Calculated properties

wolframite-type MgWO₄ (P2/c) (-1% uniaxial strain along [010]) was studied in TM, where its mean electron effective mass equals 2.13 electron masses.
YUO4 (P4/mmm) (+0.8% biaxial strain in the (001) plane) was studied in DFT (PBEsol) (remark: doubtful), where its density of states within about 0.2 eV of the Fermi level equals 0.819 states/eV per atom and its spin polarisation near the Fermi level equals 97.49 %.
Within hybrid DFT (HSE06), SrOs₂O₆ (P6₃/mcm) is found to have a calculated smallest direct gap of 0.398 eV.
Within N12, an ultrathin sheet of NpSO₅ (+2.4% biaxial strain in its plane) is found to have a largest spin moment on one atom of 1.115 μB.